Simulation summary

When GeSi2 (P-3m1) (-3.6% biaxial strain in the (0001) plane) is calculated with PBEsol, the lattice constant a is 3.761 Å, the lattice constant c is 9.733 Å, the density is 3.588 g/cm³, the mean distance to the nearest neighbour is 2.338 Å, the shortest distance from Ge to its first shell of neighbours is 2.371 Å and the longest distance from Ge to its first shell of neighbours is 2.393 Å.
In experiments on VCl2 (hexagonal, P-3m1), the density is 3.09 g/cm³. When vanadous chloride (C2/m) is calculated with rVV10, the lattice constant a is 6.002 Å, the lattice constant b is 3.645 Å, the lattice constant c is 5.779 Å, the density is 3.203 g/cm³, the mean distance to the nearest neighbour is 2.484 Å and the β of the conventional cell is 91.72 °.
We ran PBE on CsInHf₂O₆ (P4/mmm) (at 3 GPa) and found that its lattice constant a is 4.146 Å, its lattice constant c is 8.143 Å, its density is 8.314 g/cm³, its mean distance to the nearest neighbour is 2.200 Å, its shortest distance from O to its first shell of neighbours is 1.976 Å and its longest distance from O to its first shell of neighbours is 2.095 Å.
When MgCd₂ZnTe₄ (Cm) is calculated with r2SCAN, the lattice constant a is 15.06 Å, the lattice constant b is 4.533 Å, the lattice constant c is 7.884 Å, the density is 5.168 g/cm³, the mean distance to the nearest neighbour is 2.736 Å and the β of the conventional cell is 99.90 °.